DFT results

Compound  Symmetry  System  Functional  Remark  Defect formation energy [eV]
As2 Cd1  I4₁22  Hᵢ⁰ center, supercell size: 24 atoms, chemical potential limit: As-rich  r2SCAN  -  1.2
Br1 Cl1 Ti1  P4/nmm  V_Ti⁰ center, 24-atom cell, chemical potentials of the pure elements  PBEsol  doubtful: it includes the strain energy of another functional's geometry  0.0
Al3 Ni1 Pd1  P3m1  Al_Pd⁰ center, 30-atom cell, chemical potentials of the pure elements  MACE-MPA-0 (machine-learned potential)  -  1.9
rutile SnO₂  -  V_Sn⁰ center, supercell size: 24 atoms, chemical potential limit: O-rich  MACE-MPA-0 (machine-learned potential)  -  6.3
Mo1 Nb1 S1 Se3  P3m1  V_S⁰ center, 24-atom cell, chemical potentials of the pure elements  optB88-vdW  doubtful: it includes the strain energy of another functional's geometry  3.4
Cd1 Mn1 Te2  Cm  V_Te⁰ center (next to 1 Cd and 3 Mn), 32-atom cell, chemical potentials of the pure elements  PBEsol  -  3.1
As4 Mo3 Nb1  Pm  V_Mo⁰ center (site 1 of 3), -1% biaxial strain in the (001) plane of the ordered structure, 32-atom supercell, referenced to the pure elements  r2SCAN+rVV10  doubtful: it includes the strain energy of another functional's geometry  0.8
MgSn3O4  P21/m  neutral Sn vacancy (site 3 of 3), 32-atom cell, from the pure elements  r2SCAN  doubtful: it includes the strain energy of another functional's geometry  1.7